According to HISS + transition-state theory with r²SCAN prefactors, H at an interstitial site in amorphous Al-Sn-Zn oxide (Al:Sn:Zn = 1:2:4 at. ratio) (site-averaged value) (remark: a learned potential made the glass; not checked against measurements) has a log10 of the lowest-barrier hop's rate per second (charge +1, the proton moves to another O, at 100 °C) of 4.9, a log10 of the lowest-barrier hop's rate per second (charge +1, the proton moves to another O, at 250 °C) of 7.2 and a log10 of the lowest-barrier hop's rate per second (charge +1, the proton moves to another O, at 400 °C) of 8.4. At the HSE06 (relaxed in HSE06) + transition-state theory with r²SCAN prefactors level, a single H trapped at an O vacancy in amorphous In–Ge–O with an In:Ge cation ratio of 5:1 (site-averaged value) (remark: a learned potential made the glass; not checked against measurements; in r2SCAN it would probably ionise first at some sites) shows a log10 of the lowest-barrier hop's rate per second (charge +1, H moves among the metals, at 100 °C) of -6.4, a log10 of the lowest-barrier hop's rate per second (charge +1, H moves among the metals, at 250 °C) of -1.0 and a log10 of the lowest-barrier hop's rate per second (charge +1, H moves among the metals, at 400 °C) of 2.0. At the r²SCAN + transition-state theory level, oxygen vacancy (V_O) in low-density amorphous InGaZnO4 (ρ = 5.24 g/cm³) (site-averaged value) (remark: a learned potential made the glass; not checked against measurements) shows a log10 of the lowest-barrier hop's rate per second (charge +2, the vacancy moves, at 100 °C) of 3.4. At the HSE06 + transition-state theory with r²SCAN prefactors level, a single H trapped at an O vacancy in amorphous In–Sn–O with an In:Sn cation ratio of 9:1 (site-averaged value) (remark: a learned potential made the glass; not checked against measurements; in r2SCAN it would probably ionise first at most sites) shows a log10 of the lowest-barrier hop's rate per second (charge +1, from H on metal to a hydroxyl, at 100 °C) of -3.8, a log10 of the lowest-barrier hop's rate per second (charge +1, from H on metal to a hydroxyl, at 250 °C) of 1.0 and a log10 of the lowest-barrier hop's rate per second (charge +1, from H on metal to a hydroxyl, at 400 °C) of 3.7.